| formula | space group | system | theory | remark | result | experiment |
|---|---|---|---|---|---|---|
| monoclinic GeSe | Cm, no. 8 | neutral Ge monovacancy (3-fold site), 30 atoms/cell | LC-ωPBE | doubtful | theoretical widest gap near the Fermi level 4.221 eV | undoped GeSe (orthorhombic, Pnma): band gap 1.16 eV |
| K3NaAu2Bi2 | Pm | Ag substituting for Au, 1 in 8 | PBEsol | - | theoretical widest gap near the Fermi level 0.614 eV; theoretical gap between filled and empty levels 0.614 eV | - |
| monoclinic Ba5Bi2O2 | C2/m, no. 12 | Se-on-Bi substitution, 1 of 8 replaced | PBEsol | doubtful: the moment doesn't fit the electron count, so bands are partly filled on this k-mesh | theoretical widest gap near the Fermi level 0.710 eV; theoretical gap between filled and empty levels 0.000 eV | - |
| monoclinic LaAlTe2 | Pm, no. 6 | - | HSE06 | - | theoretical widest gap near the Fermi level 0.677 eV; theoretical gap between filled and empty levels 0.677 eV | - |